crystal & case & theory & remark & E_strained − E_unstrained [meV/atom] \\
\hline
L10 NiFe & under uniaxial strain of -3% in the [100] direction & PBEsol & doubtful & 9.902 \\